Computed values

formula; case; functional; remark; distance from N to its nearest bonded Si neighbour [angstrom]; largest bonded N–Si distance [angstrom]; minimum adsorbate–substrate bond length d(N–Ti) [angstrom]; maximum N–Ti bond distance to the substrate [angstrom]; height above the topmost non-hydrogen atom of the adsorbate-free surface [angstrom]
pristine Ti(0001); "N atom (in C6H12NSi2; bonded to 2 Si, and to 3 Ti of the surface) of reacted SiMe3(NHSiMe3) (split into C6H12NSi2 (on Ti) and 7 × H (on Ti)), θ = 0.84 nm⁻²"; r2SCAN+rVV10; other products may be lower; 1.78; 1.79; 2.13; 2.27; 1.7